MoTaS4 (P-6m2), neutral Mo vacancy, 24-atom cell | vdW-DF-C09 | average DOS within approximately ±0.4 eV of the Fermi level 0.687 states/eV per atom
B2 NiAl (Pm-3m, No. 221), V_Al[0] center, calculated in a cell of 32 atoms | DFT (PBEsol) | average DOS within approximately ±0.4 eV of the Fermi level 0.470 states/eV per atom
Fe6PtPd (P4/mmm, No. 123), Ru_Fe center (next to 8 Fe and 4 Pt), 16.7% Ru substitution | r2SCAN meta-GGA | average DOS within approximately ±0.4 eV of the Fermi level 0.960 states/eV per atom | DOS spin polarization near EF -34.98 % | total magnetization of the cell 16.19 μB | highest spin moment of any atom 2.981 μB
BaHg (Pm-3m, No. 221), V_Hg[0] center, calculated in a cell of 32 atoms | DFT (PBEsol) | average DOS within approximately ±0.4 eV of the Fermi level 0.784 states/eV per atom